DFT results

Q: What does PET-OMat-S+D3(BJ) (machine-learned potential) give for a neutral vacancy on the tungsten sublattice (site 3 of 4) in ordered WS0.25Se1.75 (space group #156) (36-atom supercell, referenced to the pure elements)?
A: The defect formation energy is 4.76 eV.

Task: estimate the rev-vdW-DF2 result for a neutral vacancy on the tellurium sublattice (next to 2 Hf and 1 Ti) in a sheet of ordered Hf0.5Ti0.5Te2 (36-atom supercell, referenced to the pure elements) (remark: doubtful: it includes the strain energy of another functional's geometry).
Answer: defect formation energy 2.28 eV

Task: estimate the LDA result for a neutral germanium-on-sulfur antisite in a sheet of ordered GeS0.5Se0.5 (36-atom supercell, referenced to the pure elements) (remark: doubtful: it includes the strain energy of another functional's geometry).
Answer: defect formation energy 2.61 eV

Task: estimate the SevenNet-0 (machine-learned potential) result for a neutral vacancy on the oxygen sublattice (site 3 of 6) in niobium zirconium oxide NbZr3O8 (space group #25) (24-atom supercell, referenced to the pure elements).
Answer: defect formation energy 5.15 eV

Q: What does SevenNet-l3i5 (machine-learned potential) give for a neutral vacancy on the antimony sublattice (6-fold site) in Sb2Te3 (space group #62) (40-atom supercell, Sb-rich conditions) (remark: doubtful: it includes the strain energy of another functional's geometry)?
A: The defect formation energy is 0.78 eV.

Q: What does r²SCAN give for a neutral vacancy on the oxygen sublattice (next to 1 Pb and 2 Ti) in lead titanium oxide PbTi3O8 (space group #65) (24-atom supercell, referenced to the pure elements)?
A: The defect formation energy is 1.70 eV.

Q: What does PBE+D3(BJ) give for a neutral native antimony interstitial in ordered Sb2Se1.5Te1.5 (space group #2) (30-atom supercell, referenced to the pure elements)?
A: The defect formation energy is 1.62 eV.

Task: estimate the LDA result for a neutral vacancy on the antimony sublattice (next to 4 Se and 2 Te) in BiSb3Se3Te3 (space group #1) (30-atom supercell, referenced to the pure elements) (remark: doubtful).
Answer: defect formation energy 1.52 eV

Q: What does r²SCAN+SOC give for a neutral vacancy on the copper sublattice (6-fold site) in cubic LuCu5 (24-atom supercell, Cu-rich conditions) (remark: doubtful: it includes the strain energy of another functional's geometry)?
A: The defect formation energy is 1.08 eV.

Task: estimate the PBE result for a neutral Se-on-Te antisite in a sheet of InGaSeTe (36-atom cell, from the pure elements).
Answer: defect formation energy -0.40 eV

Q: What does rSCAN give for a neutral vacancy on the aluminum sublattice (site 3 of 3) in Al3BAs4 (space group #160) (32-atom supercell, referenced to the pure elements) (remark: doubtful: it includes the strain energy of another functional's geometry)?
A: The defect formation energy is 3.88 eV.

Q: What does MACE-MPA-0+D3(BJ) (machine-learned potential) give for a neutral vacancy on the copper sublattice in cuprite (Cu2O) (24-atom supercell, O-rich conditions)?
A: The defect formation energy is -0.50 eV.

Q: What does rVV10 give for a neutral vacancy on the selenium sublattice (site 2 of 3) in TaMoSe3Te (space group #156) (24-atom supercell, referenced to the pure elements)?
A: The defect formation energy is 3.05 eV.

Q: What does PBEsol give for a neutral vacancy on the cerium sublattice (4-fold site) in CeOS (space group #156) (36-atom supercell, referenced to the pure elements)?
A: The defect formation energy is 7.19 eV.

Q: What does PBE give for a neutral As-on-Al antisite (next to 3 As and 1 Sb) in Al2AsSb (space group R3m) (28-atom cell, from the pure elements)?
A: The defect formation energy is 1.63 eV.

Task: estimate the SevenNet-0 (machine-learned potential) result for a neutral Sn vacancy in a sheet of SnO (36-atom cell, O-rich).
Answer: defect formation energy -1.01 eV